First-principles data

formula & symmetry & system & functional & remark & result \\
\hline
Cs2SrCdCl6 & Fm-3m & - & r2SCAN+D4 & without LO-TO splitting & highest Γ-point phonon frequency 288 cm-1 \\
RuAl2 & No. 225 & - & RPA@r2SCAN & - & E_form -0.30 eV atom⁻¹ \\
YAlGe & No. 187 & - & HISS & - & computed Eg 0.00 eV \\
TaNi5 & P-62m & on the lattice of VNi5 & DFT (PBEsol) & - & DOS near EF (about ±0.2 eV) 0.745 states/eV per atom \\